Computed values

1. Ti₈Mo₂NiPt (space group #139): PBEsol+DMFT maximum long-time d-shell magnetic moment in the paramagnetic phase 0.183 Bohr magnetons, largest equal-time local magnetic moment of any d shell 1.756 Bohr magnetons, mass enhancement m*/m 1.186
2. MgTaCo₂ (space group #123), -0.8% biaxial strain in the (001) plane: PBEsol+DMFT maximum long-time d-shell magnetic moment in the paramagnetic phase 0.327 Bohr magnetons, largest equal-time local magnetic moment of any d shell 1.427 Bohr magnetons, mass enhancement m*/m 1.575
3. ThCr2Si2-type LaCo₂P₂ (space group #139), at 2 GPa: PBEsol+DMFT maximum long-time d-shell magnetic moment in the paramagnetic phase 0.343 Bohr magnetons, largest equal-time local magnetic moment of any d shell 1.406 Bohr magnetons, mass enhancement m*/m 1.581
4. η-manganese(II) nitride, -1.5% biaxial strain in the (001) plane: PBEsol+DMFT maximum long-time d-shell magnetic moment in the paramagnetic phase 4.057 Bohr magnetons, largest equal-time local magnetic moment of any d shell 4.177 Bohr magnetons
5. MnRu₂Ga (space group #166): PBEsol+DMFT maximum long-time d-shell magnetic moment in the paramagnetic phase 2.766 Bohr magnetons, largest equal-time local magnetic moment of any d shell 3.105 Bohr magnetons
6. LaTi₂InC (space group #123): PBEsol+DMFT maximum long-time d-shell magnetic moment in the paramagnetic phase 0.394 Bohr magnetons, largest equal-time local magnetic moment of any d shell 1.625 Bohr magnetons, mass enhancement m*/m 1.458
7. TiNb₂CN₂ (space group #139): PBEsol+DMFT maximum long-time d-shell magnetic moment in the paramagnetic phase 0.071 Bohr magnetons, largest equal-time local magnetic moment of any d shell 1.609 Bohr magnetons, mass enhancement m*/m 1.109
8. L12 PtPd₃: PBEsol+DMFT maximum long-time d-shell magnetic moment in the paramagnetic phase 0.089 Bohr magnetons, largest equal-time local magnetic moment of any d shell 0.740 Bohr magnetons, mass enhancement m*/m 1.117
9. Au₃VSe₄ (space group #215): PBEsol+DMFT maximum long-time d-shell magnetic moment in the paramagnetic phase 0.123 Bohr magnetons, largest equal-time local magnetic moment of any d shell 1.796 Bohr magnetons
10. LaFeF6 (space group Fm-3m), +0.8% biaxial strain in the (110) plane: PBEsol+DMFT maximum long-time d-shell magnetic moment in the paramagnetic phase 4.811 Bohr magnetons, largest equal-time local magnetic moment of any d shell 4.829 Bohr magnetons
11. Ti₂AgAl₃ (space group #65): PBEsol+DMFT maximum long-time d-shell magnetic moment in the paramagnetic phase 0.237 Bohr magnetons, largest equal-time local magnetic moment of any d shell 1.663 Bohr magnetons, mass enhancement m*/m 1.237
12. RuN2 (space group Pnnm), at 3 GPa: PBEsol+DMFT maximum long-time d-shell magnetic moment in the paramagnetic phase 0.129 Bohr magnetons, largest equal-time local magnetic moment of any d shell 1.463 Bohr magnetons, mass enhancement m*/m 1.175